Simulation summary

- PbPSe₃ (P2₁/c): HSE06@PBE computed band gap E_g 2.38 eV [lab value: band gap 1.88 eV]
- Ni4SiGe3 (Pm): SCAN computed band gap E_g 0.00 eV
- Ba₂Mn₂Sb₃Bi (I4mm): DFT (PBE) computed band gap E_g 0.00 eV
- SnGeO₄ (Pmn2₁), +1% uniaxial strain along [100]: DFT (PBEsol) computed band gap E_g 0.91 eV